adlayer of atomic Si on Si-terminated hexagonal MoSi2(10-11), simulation cell of 1.07 nm² in the surface plane by optB88-vdW//rev-vdW-DF2 (remark: not checked against measurements; at best metastable in rev-vdW-DF2) => E_form per adsorbate (mean, 16.9 nm⁻², reference states SiH4(g), H2(g)) 0.10 eV
an adlayer of NH on Si-terminated C54-TiSi2(111), 1.36 nm² cell by rev-vdW-DF2 (remark: not checked against measurements; the surface itself rearranges; lies above a mixture of thinner and denser layers in rev-vdW-DF2) => E_form per adsorbate (mean, 8.8 nm⁻², reference states NH3(g), H2(g)) -0.49 eV
an adlayer of N(CH3)2 on Si-terminated PtSi(011) (axes b < a < c), 1.58 nm² cell by optB88-vdW//rev-vdW-DF2 (remark: not checked against measurements) => adsorbate formation energy, averaged over all adsorbates at 5.1/nm², with respect to CH4(g), NH3(g) and H2(g) 0.50 eV
rhodium (211) substrate carrying an adsorbed layer of atomic boron, simulation cell of 1.07 nm² in the surface plane by optB88-vdW//rev-vdW-DF2 => E_form per adsorbate (mean, 0.9 nm⁻², reference states BH3(g), H2(g)) -1.91 eV
an adlayer of SiH3 on Si-terminated NbSi2(10-12), 1.53 nm² cell by RPBE//rev-vdW-DF2 (remark: not checked against measurements; at best metastable in rev-vdW-DF2; lies above a mixture of thinner and denser layers in rev-vdW-DF2) => E_form per adsorbate (mean, 9.1 nm⁻², reference states SiH4(g), H2(g)) 0.41 eV
layer of C adatoms on the (111) surface of NiSi with mixed Ni-Si termination, simulation cell of 1.16 nm² in the surface plane by optB88-vdW//rev-vdW-DF2 (remark: not checked against measurements; the surface itself rearranges) => E_form per adsorbate (mean, 6.9 nm⁻², reference states CH4(g), H2(g)) 2.01 eV, E_form per adsorbate (mean, 8.6 nm⁻², reference states CH4(g), H2(g)) 2.06 eV, E_form per adsorbate (mean, 9.5 nm⁻², reference states CH4(g), H2(g)) 2.14 eV, E_form per adsorbate (mean, 10.4 nm⁻², reference states CH4(g), H2(g)) 2.20 eV
adlayer of acac on Al-terminated θ-CuAl2(001), 1.46 nm² cell, acac: acetylacetonate by RPBE//rev-vdW-DF2 (remark: not checked against measurements) => adsorbate formation energy, averaged over all adsorbates at 0.7/nm², with respect to CH4(g), H2O(g) and H2(g) 4.67 eV
an adlayer of Al(CH3) on Al-terminated RuAl(100), 1.07 nm² cell by r2SCAN+rVV10//rev-vdW-DF2 (remark: not checked against measurements; lies above a mixture of thinner and denser layers in rev-vdW-DF2) => mean reaction energy per adsorbate for forming the adlayer from Al(s), CH4(g) and H2(g), at 1.9 nm⁻² 0.42 eV, mean reaction energy per adsorbate for forming the adlayer from Al(s), CH4(g) and H2(g), at 2.8 nm⁻² 0.35 eV, mean reaction energy per adsorbate for forming the adlayer from Al(s), CH4(g) and H2(g), at 3.7 nm⁻² 0.33 eV, mean reaction energy per adsorbate for forming the adlayer from Al(s), CH4(g) and H2(g), at 5.6 nm⁻² 0.31 eV
TaSi2(10-12)-Si surface carrying an atomic Br adlayer, simulation cell of 1.53 nm² in the surface plane by optB88-vdW//rev-vdW-DF2 (remark: not checked against measurements; the surface itself rearranges; at best metastable in rev-vdW-DF2; may be far too high, as forms that rebuild the surface were set aside) => average formation energy per adsorbate with respect to Br2 gas, 11.8 adsorbates/nm² -1.07 eV
nickel (111) substrate carrying an adsorbed layer of atomic boron, simulation cell of 0.85 nm² in the surface plane by r2SCAN+rVV10//rev-vdW-DF2 (remark: not checked against measurements; the surface itself rearranges; lies above a mixture of thinner and denser layers in rev-vdW-DF2) => E_form per adsorbate (mean, 4.7 nm⁻², reference states BH3(g), H2(g)) -1.14 eV
adlayer of CH3O on silicon-terminated RhSi (011) of MnP prototype (lattice constants b < a < c), simulation cell of 1.58 nm² in the surface plane by rev-vdW-DF2 (remark: not checked against measurements) => adsorbate formation energy, averaged over all adsorbates at 0.6/nm², with respect to CH4(g), H2O(g) and H2(g) -0.18 eV, adsorbate formation energy, averaged over all adsorbates at 2.5/nm², with respect to CH4(g), H2O(g) and H2(g) -0.17 eV, adsorbate formation energy, averaged over all adsorbates at 5.1/nm², with respect to CH4(g), H2O(g) and H2(g) -0.17 eV
adlayer of dmpd on Ru(10-11), 1.59 nm² cell, dmpd: 2,4-dimethylpentadienyl by RPBE//rev-vdW-DF2 (remark: not checked against measurements; a forced packing, past saturation) => E_form per adsorbate (mean, 3.2 nm⁻², reference states CH4(g), H2(g)) 8.10 eV, E_form per adsorbate (mean, 3.8 nm⁻², reference states CH4(g), H2(g)) 8.83 eV
cobalt (0001) substrate carrying an adsorbed layer of atomic nitrogen, simulation cell of 0.85 nm² in the surface plane by RPBE//rev-vdW-DF2 (remark: not checked against measurements) => average formation energy per adsorbate with respect to N2 gas, 14.1 adsorbates/nm² 0.76 eV, average formation energy per adsorbate with respect to N2 gas, 15.3 adsorbates/nm² 0.93 eV, average formation energy per adsorbate with respect to N2 gas, 16.5 adsorbates/nm² 1.07 eV
CN adlayer on the Mo(110) surface, simulation cell of 1.12 nm² in the surface plane by rev-vdW-DF2 (remark: the surface itself rearranges; a forced packing, past saturation) => adsorbate formation energy, averaged over all adsorbates at 8.0/nm², with respect to CH4(g), NH3(g) and H2(g) 1.16 eV
CN adlayer on the Pt(111) surface, simulation cell of 1.29 nm² in the surface plane by rev-vdW-DF2 => adsorbate formation energy, averaged over all adsorbates at 10.9/nm², with respect to CH4(g), NH3(g) and H2(g) 3.28 eV, adsorbate formation energy, averaged over all adsorbates at 14.8/nm², with respect to CH4(g), NH3(g) and H2(g) 3.70 eV
Al3Ti(110)-Al surface carrying an atomic Cl adlayer, simulation cell of 1.4 nm² in the surface plane by optB88-vdW//rev-vdW-DF2 (remark: not checked against measurements; the surface itself rearranges; may be far too high, as forms that rebuild the surface were set aside) => average formation energy per adsorbate with respect to Cl2 gas, 10.0 adsorbates/nm² -2.23 eV, average formation energy per adsorbate with respect to Cl2 gas, 11.4 adsorbates/nm² -2.12 eV, average formation energy per adsorbate with respect to Cl2 gas, 12.9 adsorbates/nm² -2.00 eV